First-principles data

Task: estimate the r2SCAN+rVV10 result for a 5-atom nickel nucleus on the clean TiC(100) surface (energetically preferred flat adsorption geometry) (remark: the program warned about an electronic state).
Answer: minimum Ni–Ni distance within the cluster 2.29 angstrom, minimum distance to surface C atoms 1.80 angstrom, total Bader charge of the cluster 0.01 e, net spin magnetisation of the cluster by Hirshfeld partitioning 2.8 Bohr magnetons and cluster adhesion energy referenced to the unrelaxed gas-phase cluster in its supported shape (positive means bound) 10.92 eV

Q: What does HSE06 give for Ta incorporated on the Al sublattice in α-alumina (overall spin moment 1 μB when the defect charge is -3, 0 μB when it is -4, metastable arrangement when it is -4) (remark: one charge is never the lowest (negative U))?
A: The generalized coordinate change ΔQ, charge states -3/-4 is 2.15 amu^½ Å and the maximum displacement of any atom between the q = -3 and q = -4 geometries is 0.25 angstrom.

Task: estimate the r2SCAN+rVV10 result for a 4-atom zinc nucleus on the clean GaN(10-10) surface (energetically best mounded or standing shape).
Answer: minimum Zn–Zn distance within the cluster 2.48 angstrom, minimum distance to surface N atoms 2.01 angstrom, total Bader charge of the cluster 0.86 e, net spin magnetisation of the cluster by Hirshfeld partitioning 0.0 Bohr magnetons and cluster adhesion energy referenced to the unrelaxed gas-phase cluster in its supported shape (positive means bound) 4.05 eV

Task: estimate the HSE06 on r2SCAN geometries result for an In atom (bonded to 5 O; 3.12 Å from the defect) at interstitial H (charge -1; as a hydroxyl; nearest metals Zn at 2.4 Å, Zn at 2.5 Å, Zn at 2.5 Å, Zn at 2.6 Å and In at 3.0 Å) in a-InZnO (In:Zn = 2:1) (remark: such values missed their lab check, which had only other elements; a learned potential made the glass; it may ionize in a larger cell; metals trap two of the electrons, and in HSE06 such forms are almost never as stable as charge +1).
Answer: quadrupole coupling constant C_Q of ¹¹⁵In -322 MHz